Within PBEsol, a film, in (100) orientation, of Y2RhSi2 (~13 Å thick, indexed on the ordered crystal's axes, outermost Y replaced by Sc) is found to have a theoretical band gap of 0.0 eV.

Within r2SCAN, Sb substituting for Hg in HgRhF6 in R-3 (1 in 4) (remark: doubtful) is found to have a substitution energy E_sub of -3.0 eV.

Within r2SCAN, the Vac_In^{×} defect in InCoSb in F-43m, #216 (24-site supercell, all Δμ = 0 relative to the elemental phases) is found to have an E_f of 1.4 eV.

Within r²SCAN+rVV10+SOC, the Vac_Ag^{×} defect (next to 8 Ag and 4 Al) in Ag6InAl in P4/mmm, #123 (32-site supercell, all Δμ = 0 relative to the elemental phases) is found to have an E_f of 0.8 eV.